Compound	Symmetry	Case	Method	Result
cubic LiTe2 (lithium telluride)	Pa-3, No. 205	no spin	r²SCAN+rVV10	E_form -0.4 eV atom⁻¹
Na3CaFe2(PO4)3	R-3c	-	r²SCAN+U	magnetic moment per atom 0.0 μB per atom
orthorhombic CaMg5Ta2O2N6	Imm2, No. 44	-	r²SCAN	high-frequency dielectric constant ε_∞ 6.72; wavenumber of the lowest optical phonon at the Γ point 67 cm⁻¹; ω_max(Γ) with LO–TO splitting 809 cm⁻¹; average polar-mode frequency ⟨ω⟩ 75 cm⁻¹
trigonal Hf4C3F2	P-3m1, No. 164	-	r²SCAN+D4	E_form -1.8 eV atom⁻¹
AgCu2Sc3Se6	P2/m	-	r²SCAN	E_form -1.3 eV atom⁻¹
Mg2GeS3	P-3m1	-	HSE06+D3	E_form -1.2 eV atom⁻¹
monoclinic LuCdF5 (lutetium cadmium fluoride)	P21/c, No. 14	-	PBE0	calculated smallest valence-to-conduction band separation at the same k-point 7.43 eV; crystallographic density D_x 7.20 g/cc; signed distance to the hull of all other phases (positive above) 32 meV per atom
cubic ZnS2 (zinc sulfide)	Pa-3, No. 205	-	r²SCAN	bulk modulus B_0 81 GPa
monoclinic LiAlSiS4	Pc, No. 7	-	r²SCAN+rVV10	crystallographic density D_x 2.17 g/cc; signed distance to the hull of all other phases (positive above) 15 meV per atom; E_coh 4.36 eV atom⁻¹
trigonal NaZn2Bi2 intermetallic	P-3m1, No. 164	-	r²SCAN+rVV10	E_form -0.1 eV atom⁻¹
Sr4TiTa3O12	Cmmm	-	r²SCAN, for the best-conducting or the mean polarisation	lowest plasmon resonance energy (max-conductivity or avg. polarization) 2.08 eV
monoclinic Al2GeO5	C2/c, No. 15	-	HSE	calculated smallest valence-to-conduction band separation at the same k-point 6.28 eV; calculated E_g (with SOC) 6.26 eV; crystallographic density D_x 4.78 g/cc; signed distance to the hull of all other phases (positive above) 33 meV per atom
tetragonal Sn(BF4)2	P4/nnc, No. 126	-	HSE06+D3	magnetic moment per atom 0.0 μB per atom
cubic LiHf3N4 (lithium hafnium nitride)	Pm-3m, No. 221	-	r²SCAN	difference in %R between polarizations (λ = 633 nm) 0 points; mean imaginary relative permittivity ε″ due to interband transitions in the 800–2500 nm range 0.0; volume-normalized absorption cross-section of a small spherical particle in water, averaged over λ = 700–1350 nm 34.6 μm² per μm³; volume-normalized absorption cross-section of a small spherical particle in water, averaged over λ = 400–700 nm 6.0 μm² per μm³
rhombohedral Al6WO12 (aluminum tungsten oxide)	R-3, No. 148	-	HSE	magnetic moment per atom 0.0 μB per atom
CsCl-type ScCu	-	-	r²SCAN+rVV10	magnetic moment per atom 0.0 μB per atom
monoclinic VF2 (vanadium fluoride)	P2/m, No. 10	temperature: 300	Boltzmann equation in PET-OMat, on a structure that the potential relaxed and DFT didn't	mean lattice thermal conductivity κ_L at 300 K (BTE, machine learning potential) 11.78 W m⁻¹ K⁻¹; MLIP-BTE lattice thermal conductivity κ_L in the best-conducting direction at 300 K 21.82 W m⁻¹ K⁻¹; lowest directional lattice thermal conductivity at 300 K from the Boltzmann transport equation with a machine-learning interatomic potential 5.85 W m⁻¹ K⁻¹; κ_ph anisotropy ratio (max/min, 300 K, MLFF + BTE) 3.73; mean lattice contribution to the thermal conductivity at 300 K with all elements monoisotopic (Boltzmann equation, machine-learnt potential) 11.78 W m⁻¹ K⁻¹; mean ratio of phonon linewidth to phonon frequency at 300 K from the Boltzmann equation with MLIP force constants 1.20 %
rhombohedral Bi2SeS2	R3m, No. 160	-	r²SCAN+rVV10	E_form -0.4 eV atom⁻¹
orthorhombic In(TeO3)Br	Pnma, No. 62	-	r²SCAN+rVV10	shear elastic modulus 27 GPa; Young's modulus E 68 GPa
orthorhombic RaCd2Sb2 (radium cadmium antimonide)	Pnma, No. 62	temperature: 300	derived from AMSET without the carriers' screening of phonons (r²SCAN's bands fitted to HSE06's, with spin-orbit coupling), and from the phonons' Boltzmann equation (r²SCAN+rVV10)	peak n-type ZT at 600 K with the lattice thermal conductivity scaled from 300 K 1.33
tetragonal Zn2AuInTe4 (zinc gold indium telluride)	I-42m, No. 121	temperature: 600, bands: hse06, carriers: holes, doping: 19	AMSET without the carriers' screening of phonons (r²SCAN's bands fitted to HSE06's, with spin-orbit coupling)	AMSET-calculated hole mobility μ_h at 600 K 51 cm² V⁻¹ s⁻¹; second-best-axis μ_p at 600 K computed with AMSET 54 cm² V⁻¹ s⁻¹; relative contribution of polar optical phonons to hole scattering in the pure crystal at 600 K 95 %; Fröhlich scattering rate for holes in the pristine material at 600 K 64.6 per ps; AMSET carrier mobility at a p-type doping level of 10¹⁹ cm⁻³ and T = 600 K 43 cm² V⁻¹ s⁻¹; electrical conductivity σ computed with AMSET for 10¹⁹ cm⁻³ hole doping at 600 K 68 S/cm
Ga4BiSb3	P-43m	(100) surface	r²SCAN	γ_surf 0.7 J m⁻²
orthorhombic Fe3Ge2O8	Pnnm, No. 58	-	r²SCAN+U	shear elastic modulus 47 GPa; Young's modulus E 119 GPa
cubic Rh2Si (rhodium silicide)	Fm-3m, No. 225	-	r²SCAN, from the Fermi surface	average Drude plasma frequency 7.90 eV
Cs3KFeCrO8	P3m1	-	r²SCAN+U	shear elastic modulus 13 GPa; Young's modulus E 34 GPa
rhombohedral InSb2Te4	R-3m, No. 166	spin-orbit: if heavy	Eliashberg theory (on r²SCAN's linear response, with PBEsol's spin-orbit correction)	superconducting T_c within the isotropic approximation to Eliashberg theory 6.8 K; anisotropic Eliashberg T_c (r2SCAN, with any spin-orbit correction) 6.8 K; λ 1.45; α²F-weighted log-average phonon energy from r2SCAN, including any correction for SOC 5.5 meV; γ (r2SCAN, with SOC correction if any) 17.28 mJ/(mol K²); intrinsic London penetration depth from r²SCAN, with any correction for spin-orbit coupling 123 nm
orthorhombic SrCuO2 (strontium copper oxide)	Cmcm, No. 63	double counting: following, kelvin: 600	r²SCAN+DMFT at 600 K, paramagnetic	largest long-time local moment (z component, paramagnetic DMFT) 0.80 Bohr magnetons; largest DMFT instantaneous on-site magnetic moment (z component) 0.92 Bohr magnetons
AuO	Pbcn	-	r²SCAN	shear elastic modulus 28 GPa; Young's modulus E 77 GPa
half-Heusler ZrRuTe	-	-	Meep, on r²SCAN with the gap of HSE06	wire-grid polarisation extinction ratio for 365 nm light 52.1 dB; wire-grid transmission for the passed polarisation at 365 nm 54 %
triclinic Rh3Ir5Sb8Se6S2	P1, No. 1	-	r²SCAN with the gap of HSE06, with independent particles	optical constant k of the film at 365 nm 2.67; optical constant n of the film at a wavelength of 365 nm 4.07
tetragonal NbV3O4(PO4)4	I4, No. 79	temperature: 300	Boltzmann equation in r²SCAN+U	directionally averaged κ_L at 300 K (BTE, r2SCAN+U) 6.65 W m⁻¹ K⁻¹; r2SCAN+U phonon thermal conductivity at 300 K in the direction of poorest heat conduction 2.57 W m⁻¹ K⁻¹; lattice thermal conductivity anisotropy κ_max/κ_min at 300 K (r2SCAN+U) 3.4; mean phonon Γ/ω (r2SCAN+U, 300 K) 1.5 %; relative contribution of phonon coherences to the lattice thermal conductivity at 300 K (BTE, r2SCAN+U) 8.12 %
rhombohedral Na3Au5S4 (sodium gold sulfide)	R-3m, No. 166	-	r²SCAN	magnetic moment per atom 0.0 μB per atom